Calculated properties

PBEsol ΔSCF on r2SCAN+rVV10 geometries run on bare NiSi(010), in the setting Pnma, whose b is the shortest axis, surface Ni atom (bonded to 4 Si, and to C of the adsorbate; 0.2 Å above the adsorbate-free surface's top heavy atom) beside intact adsorbed Cr(CO)6, coverage 0.89 per nm² (remark: its lab check passed, but had no case like this; the thin slab distorts; the surface is metastable, as it has a lower form; its calibration, in a metal, may not carry over; at best metastable, as a reacted form is lower) finished: core-level Ni 2p3/2 binding energy (from the Fermi level, calibrated to one measured line) = 852.97 eV